{"formula": "clean Si(001)-2x1, rebonded SB-stepped", "case": "reaction Si3H8(g) → SiH(SiH3)2* + H* (dissociative adsorption) at two neighbouring rebonded atoms at a step's foot (bare Si and bare Si), 4.73 nm² supercell", "xc": "r2SCAN+rVV10", "remark": "a structure isn't fully relaxed; other bonds change too; the steps were kept buckled, though a level form with spins is lower in some methods", "d(Si-Si) of the new bond, product [Å]": 2.34, "H-Si bond length of the newly formed bond in the product [Å]": 1.49}